Computed values

DFT (r2SCAN) run on Nb14S5 [Pnma] finished: magnetic moment = 0.00 μB per atom
DFT (r2SCAN) run on YVRu2 [Fm-3m] finished: magnetic moment = 0.00 μB per atom
HSEsol run on Cd12Zn3InNTe15 [R3m] finished: magnetic moment = 0.00 μB per atom
r2SCAN+rVV10 run on SnH6C2P2O6 [R-3] finished: magnetic moment = 0.00 μB per atom